Computed values

NdDyH₂I₄ (space group P6̄m2, #187); r²SCAN+rVV10; density of states effective mass for electrons: 4.3 m_e; electron effective density of states (Nc) at 300 K: 2.2e+20 cm^-3; spacing of the two lowest CBs: 0.37 eV; hole effective mass mp*: 1.6 m_e; m*_DOS,h: 2.3 m_e; Nv at 300 K: 8.8e+19 cm^-3
CaP₂O₆ (calcium metaphosphate) (space group C2/c, #15); r²SCAN with spin–orbit coupling; magnitude of the valence-band spin splitting: 0.00 meV; linear-in-k valence-band spin-splitting parameter: 0.00 eV Å; conduction band spin-splitting energy: 0.00 meV; k-linear conduction-band spin-splitting coefficient: 0.00 eV Å
Ba₆SbI₃Br₂ (space group C2/m, #12); r²SCAN+rVV10; ⟨q_Bader⟩(Ba): 1.19 e; ⟨q_Bader⟩(Sb): -2.05 e; ⟨q_Bader⟩(I): -1.02 e; ⟨q_Bader⟩(Br): -1.02 e
AgB₂PO₆ (space group C2/c, #15); r²SCAN+rVV10; E_f: -2.1 eV per atom
KSnAsTe₃ (space group P2₁/m, #11); r²SCAN+rVV10; E_f: -0.4 eV per atom
Be₂Sn₂As₃P (space group C2, #5); r²SCAN; EFG Vzz (P): -7.97 ×10²¹ V/m²; quadrupole asymmetry parameter for phosphorus: 0.53
TiAu4Al (space group Cmmm); r²SCAN; G: 46.6 GPa; E-modulus: 128 GPa; negative ratio of transverse to axial strain: 0.37; mass density: 14.4 g/cc; bulk modulus −V(∂P/∂V): 163 GPa; universal anisotropy factor AU: 2.1
Mg4Zn7 (space group C2/m); r²SCAN; imaginary part of the interband dielectric function at 3 eV: 11; imaginary part of the interband dielectric function at 5 eV: 1.9